With HSE06 hybrid DFT, we obtain for orthorhombic AgTe3I (No. 53) a theoretical energy gap of 1.56 eV.
Calculations on KNaBa2V2O8 (P-3m1) with HSE06 hybrid DFT yield a theoretical energy gap of 5.44 eV.
With r2SCAN meta-GGA, we obtain for orthorhombic barium zincate (No. 62) a theoretical energy gap of 2.73 eV.
With r2SCAN meta-GGA, we obtain for orthorhombic SrLaAl4 (No. 71) a theoretical energy gap of 0.00 eV.